First-principles data

crystal; case; method; remark; -1/-3 trap level above the In₀.₅Ga₀.₅As valence band edge [eV]
near-interface As vacancy at Al₂O₃ on cation-terminated In₀.₅Ga₀.₅As(001); (2 Ga, 2 In)-coordinated site in In₀.₅Ga₀.₅As, d = 7.9 Å from interface 2, lower cation-terminated (001) face in contact with Al₂O₃; r²SCAN; "one site in one model; one charge is only metastable; the defect moves or rebonds away from this site; not converged with the cell's size; the same calculation in HSE06 missed its lab check"; 0.79